Computed values

Crystal	Space group	Case	Theory	Result
Hf3SnS4Se4	P3m1	Br substituting for S (site 2 of 4), 1 in 12	r²SCAN+D3(BJ)	a-axis length 3.698 Å; c-axis length 24.33 Å; mean dopant-site bond length (CN = 3) 2.814 Å; atomic volume change ΔΩ/Ω0 0.631 %
GeSi7C7Sn	R3m	-	r²SCAN	a-axis length 3.195 Å; c-axis length 65.12 Å